Simulation summary

Sr4In2Zn6Sn3Ge5 (space group Fmm2) by LDA (remark: doubtful) => density of states within about 0.4 eV of the Fermi level 0.215 states/eV per atom
Ti7W6 (space group R-3m) by rVV10 => density of states within about 0.4 eV of the Fermi level 1.153 states/eV per atom
Ru2Pd8Ga (space group C2/m, no. 12) by r²SCAN => density of states within about 0.4 eV of the Fermi level 1.053 states/eV per atom
molybdenum antimonide (space group Im-3m, no. 229), uniaxially strained by +2% along [001] by r²SCAN => density of states within about 0.4 eV of the Fermi level 0.788 states/eV per atom, energy relative to the unstrained cell 2.910 meV/atom, uniaxial stress, positive in tension 2.079 GPa
CeAgCd2 (space group Fm-3m, no. 225) by GGA-PBEsol => density of states within about 0.4 eV of the Fermi level 2.447 states/eV per atom, spin polarisation near the Fermi level 54.07 %, largest spin moment on one atom 0.639 μB
ZrCoSi (space group Pnma, no. 62), under biaxial strain of -1.2% in the (010) plane by r2SCAN+rVV10 => density of states within about 0.4 eV of the Fermi level 0.654 states/eV per atom, energy relative to the unstrained cell 4.336 meV/atom, mean in-plane stress, positive in tension -4.070 GPa
TaVTi2Se8 (space group P-1, no. 2) by HSE => density of states within about 0.4 eV of the Fermi level 0.138 states/eV per atom, spin polarisation near the Fermi level 7.97 %, largest spin moment on one atom 1.846 μB
TaW3SSe7 (space group P3m1, no. 156), uniaxially strained by -1.5% along [11-20] by HSE06+D3(BJ) => density of states within about 0.4 eV of the Fermi level 0.143 states/eV per atom
HfZr2SnTe8 (space group P2/m, no. 10) by optB88-vdW => density of states within about 0.4 eV of the Fermi level 0.365 states/eV per atom
CaTiIrAl (space group P4222, no. 93) by BLYP (remark: doubtful) => density of states within about 0.4 eV of the Fermi level 0.503 states/eV per atom
Ti4Ta4TeSe3 (space group I4mm, no. 107), keeping the Hf4Ta4TeSe3 lattice by HSEsol => density of states within about 0.4 eV of the Fermi level 0.515 states/eV per atom
NiAgB2F8 (space group P-3m1, no. 164) by GGA-PBEsol (remark: doubtful: the average over energy may be far from the value at the Fermi level itself, and can even change the other way) => density of states within about 0.4 eV of the Fermi level 0.281 states/eV per atom
B5Al3PSb7 (space group Pmm2, no. 25) by GGA-PBEsol => density of states within about 0.4 eV of the Fermi level 0.106 states/eV per atom
ZrNbPd12Sb2 (space group I4/mmm, no. 139) by N12 => density of states within about 0.4 eV of the Fermi level 0.515 states/eV per atom
Co3Ni3Ge2Si4 (space group Pm, no. 6), +3.38% shear deformation between [100] and [010] by r²SCAN => density of states within about 0.4 eV of the Fermi level 0.497 states/eV per atom, energy relative to the unstrained cell 5.011 meV/atom, shear stress 4.070 GPa
CdGeP2 (space group Amm2) by rev-vdW-DF2 => density of states within about 0.4 eV of the Fermi level 0.249 states/eV per atom